CSe2 (carbon diselenide) [No. 136] was studied in B3LYP, where its calculated bandgap energy equals 3.32 eV.
BaSc2Al2O7 [P63/m] (at 4.5 GPa) was studied in GGA-PBEsol, where its average volume per atom equals 12.9 Å³ per atom.
Within r²SCAN, Sc2FeGa4Ge2 [No. 139] is found to have a formation energy from the elements of -0.44 eV per atom.
Ti2TaMoRh2 [No. 99] (in the Ti2TaMoCu2 lattice) was studied in GGA-PBEsol, where its D(E) averaged from about 0.2 eV below to about 0.2 eV above EF equals 0.940 states/eV per atom.